First-principles data

Within non-spin-polarized r2SCAN+rVV10//rev-vdW-DF2 in VASP, the reaction C2* → 2 C* on η2-CuAl(001) (remark: the same calculation in rev-vdW-DF2 missed its lab check; these minima needn't be the lowest) is found to have an E_a (forward, from the last local minimum before the TS) of 2.738 eV and a reverse reaction barrier, E_b,rev, from the minimum reached by downhill relaxation from the TS to the product side of 1.973 eV.
SiBr2CH3* → CH3* + SiBr2* on HfSi(210) (Si-term., b < c < a) was studied in harmonic transition-state theory on rev-vdW-DF2 (remark: this method missed its lab check on barriers), where its log10 of the forward rate constant in s⁻¹ at 200 °C equals -1.6, its log10 of the forward rate constant in s⁻¹ at 300 °C equals 1.0, its log10 of the forward rate constant in s⁻¹ at 400 °C equals 2.7 and its log10 of the reverse rate constant in s⁻¹ at 300 °C, per site at unit coverages equals 7.7.